{"formula": "free pair of neutral cobalt and antimony atoms", "case": "lowest electronic state found, head-on collision, by centre-of-mass energy", "xc": "scalar-relativistic LDA", "remark": "not checked against measurements", "turning-point distance for a collision energy of 1 eV [Å]": 1.740, "turning-point distance for a collision energy of 3 eV [Å]": 1.674, "turning-point distance for a collision energy of 10 eV [Å]": 1.532, "turning-point distance for a collision energy of 30 eV [Å]": 1.341, "turning-point distance for a collision energy of 100 eV [Å]": 1.091, "turning-point distance for a collision energy of 300 eV [Å]": 0.856}
{"formula": "Hf0.5Zr0.5O2 (polar orthorhombic Pca2₁) doped with Pb on 3.12% of the cation sublattice and charge-balanced by vacancies on 1.56% of O sites", "case": "stress-free, one quasi-random Zr16Hf15PbO63 cell, uniform polarization reversal through the tetragonal structure", "xc": "GGA-PBEsol", "remark": "the same calculation in r2SCAN+rVV10 missed its lab check; real films switch at far lower fields", "theoretical intrinsic coercivity from the steepest slope of the polarization-reversal path, forward [MV/cm]": 11.9, "theoretical intrinsic coercivity from the steepest slope of the polarization-reversal path, backward [MV/cm]": 7.8}